Calculated properties

With vdW-DF-cx, we obtain for hexagonal NbB<sub>2</sub> ((0001) biaxial strain, ε = +1.2%) a N(E) within ~0.2 eV of E<sub>F</sub> of 0.325 states/eV per atom and a mean Fermi velocity ⟨v<sub>F</sub>⟩ of 8.293 10⁵ m/s.

With GGA-PBE, we obtain for alpha-CdSO4 (under biaxial strain of +3% in the (100) plane) an elastic strain energy of 2.947 meV per atom and an average in-plane normal stress (+ tensile, − compressive) of 1.505 GPa.

With B3LYP, we obtain for Zn<sub>3</sub>STe<sub>2</sub> (I-4m2) a calculated E<sub>gap</sub> of 2.2 eV.

With optB88-vdW, we obtain for Cu<sub>3</sub>In<sub>2</sub>AlO<sub>6</sub> (C2/m) (+2% [100] uniaxial strain) a calculated lowest direct band-gap energy E<sub>dir</sub> of 1.033 eV.